Simulation summary

MN12-SX gives Pb2Sc2O5 (P4/mmm) (at the lattice parameters of Ba2Sc2O5) a computed VBM–CBM gap of 1.9 eV. r²SCAN gives stannite Cu2ZnSiTe4 (I-42m) (under biaxial strain of +0.8% in the (001) plane) a volume of 27 Å³ per atom.